Computed values

compound & space group & method & average electron effective mass [mₑ] \\
\hline
CuLaS3Sn & Pnma & DFT-r2SCAN & 0.37 \\